First-principles data

r2SCAN+rVV10 predicts that Tl2PbBr4 (#122) has a density of 7.05 g cm⁻³, an energy relative to competing phases of 26 meV atom⁻¹ and a cohesion energy of 2.95 eV/atom.
r2SCAN gives LaGdO3 (#161) a density of 7.03 g cm⁻³, an energy relative to competing phases of 38 meV atom⁻¹ and a cohesion energy of 6.96 eV/atom.
PBE gives ScIrSi2 (#62) a density of 7.89 g cm⁻³, an energy relative to competing phases of 0 meV atom⁻¹, a cohesion energy of 6.03 eV/atom and a DOS at EF of 0.16 per eV per atom.
r2SCAN+U predicts that CoCrVO7 (#2) has a density of 3.35 g cm⁻³ and an energy relative to competing phases of 88 meV atom⁻¹.
PBEsol gives LaH(CN2) (#11) a density of 4.70 g cm⁻³.
r2SCAN predicts that LuY3H6 (F-43m) has a density of 5.45 g cm⁻³, an energy relative to competing phases of 61 meV atom⁻¹, a cohesion energy of 3.73 eV/atom and a DOS at EF of 0.27 per eV per atom.
r2SCAN predicts that Na4IrO4 (#87) has a density of 4.87 g cm⁻³ and a cohesion energy of 3.97 eV/atom.
r2SCAN predicts that Co3Ge (#225) has a density of 9.18 g cm⁻³, an energy relative to competing phases of 34 meV atom⁻¹, a cohesion energy of 4.53 eV/atom and a DOS at EF of 0.74 per eV per atom.